DFT results

With DFT-LDA, we obtain for a neutral Ag vacancy (site 3 of 6) in tetragonal Ag₁₅In₄Bi [P4/mmm] (40-atom cell, μi = μi(pure element)) (remark: doubtful: it includes the strain energy of another functional's geometry) an E_form of 0.90 eV. With DFT (r2SCAN), we obtain for neutral Ba on the Nb site in cubic Ba₃Nb₄O₁₂ [Im3̄m] (38-atom cell, μi = μi(pure element)) an E_form of 0.30 eV. Calculations on a neutral Zn vacancy (next to 4 Te) in trigonal HgZn₃STe₃ [P3m1] (32-atom cell, μi = μi(pure element)) with MACE-MPA-0 (machine-learned potential) yield an E_form of 1.51 eV. Calculations on a neutral Pt vacancy (site 3 of 3) in orthorhombic Pt₅NiCu₆ [Immm] (36-atom cell, μi = μi(pure element)) with PET-OMat-S (machine-learned potential) yield an E_form of 1.40 eV.